DFT results

hcp Cd (P6_3/mmc), at 4.5 GPa by DFT (PBEsol) (remark: doubtful: the cell may not be fully relaxed) → volumetric change -8.014 %
Ba2ZrTiSe6 (P-3m1), at 4.5 GPa by DFT (PBEsol) → volumetric change -7.856 %